Computed values

[r²SCAN shifted to the HSE06 gap] Na3Ag3W2O6F6 in R-3: refractive index n (λ → ∞) = 1.85, high-frequency dielectric constant = 3.43, refractive index at 589 nm = 1.90, static electronic birefringence = 0.152, optical birefringence at 589 nm = 0.174, νd = 25
[r²SCAN shifted to the HSE06 gap] BaSr4U3O14 in Cmce: refractive index n (λ → ∞) = 1.95, high-frequency dielectric constant = 3.80, refractive index at 589 nm = 1.99, static electronic birefringence = 0.025, optical birefringence at 589 nm = 0.022, νd = 31